Calculated properties

Co₁₀CuPd (space group P-6m2, no. 187), 1 + 1 superlattice; mBEEF; net magnetic moment 1.5 μB per atom
Y₃ZrIr₂Rh₂ (space group P4/mmm, no. 123), 4 + 4 superlattice; r2SCAN meta-GGA (remark: doubtful: differences from other cells or methods may come from unequal k-meshes, smearings or other settings); density of states within about 0.4 eV of the Fermi level 0.430 states/eV per atom
LaPd₂SbP (space group P4/nmm, no. 129); OFR2; density of states within about 0.4 eV of the Fermi level 0.393 states/eV per atom
Cr2Mn3Al (space group P4/mmm); HSE06 hybrid DFT; computed band gap 0.0 eV
Zr₃Ta₃Ir₂ (space group R32, no. 155); DFT (PBEsol); volume 18 Å³ per atom
La2AuZnSiGe (space group P-6m2), 1 + 1 superlattice; PET-MAD-S 1.6 (machine-learned potential); volume 23 Å³ per atom
ZnCdGa2O5 (space group R3m), 2 + 2 superlattice; HSE06 hybrid DFT; computed band gap 1.3 eV
TaNbIr₆ (space group P-6m2, no. 187), 1 + 1 superlattice; DFT (PBEsol); density of states within about 0.4 eV of the Fermi level 0.400 states/eV per atom